{"compound": "cubic RhAl", "space_group": "No. 221", "system": "Li diffusing by the vacancy mechanism, on the Rh sublattice, in a pair with one Rh vacancy", "method": "r²SCAN", "QTAIM charge of Li in the ground-state configuration [e]": 0.83, "μ(Li) in the lowest-energy state [μB]": 0, "defect relaxation volume in the ground state [Å3]": -3.7, "shortest Li-Al distance in the lowest-energy state [Å]": 2.57, "shortest Li-Rh distance in the lowest-energy state [Å]": 2.95}
{"compound": "hexagonal Ti2AlC", "space_group": "No. 194", "system": "Li interstitial defect (Li_i)", "method": "r²SCAN", "remark": "a structure wasn't relaxed in its final electronic state", "partial charge on lithium from Bader analysis [e]": 0.77, "Li magnetic moment [μB]": 0, "defect relaxation volume [Å3]": 8.8, "minimum Li-Al distance [Å]": 2.22, "minimum Li-Ti distance [Å]": 2.86}
{"compound": "wurtzite ZnO", "space_group": "No. 186", "system": "complex of a Li interstitial defect and Ag replacing Zn (Li_i–Ag_Zn), charge 0, atom: Li with 3 O at 1.84 to 1.98 Å, 5 Zn at 2.42 to 2.64 Å and 1 Ag at 2.51 Å, part of the defect", "method": "r²SCAN", "ground-state partial charge on lithium from Bader analysis [e]": 0.83}